When substitutional iron on the gallium site next to substitutional lithium on the gallium site in wurtzite gallium nitride [P6₃mc, no. 186] (charge -2, Cs symmetry, local vibrational mode: the highest of 9, mostly of atoms other than the defect's Li) is calculated with r2SCAN (remark: may lie within the host's longitudinal optical band), the fraction of the mode's kinetic energy on an N atom 2.02 Å from the defect's Li (larger fraction of 2 such atoms) is 0.32, the fractional contribution to the mode's kinetic energy from the smaller contributor of 2 nitrogen atoms 2.02 Å from the defect's lithium is 0.29 and the fractional contribution to the kinetic energy of the mode from one nitrogen atom located 2.03 Å from the defect lithium is 0.09.